Task: estimate the r²SCAN+rVV10 result for Rb₂AgAsCl₆ [I4/m].
Answer: mass per unit volume 3.52 g cm⁻³ and cohesive energy of the solid 3.02 eV atom⁻¹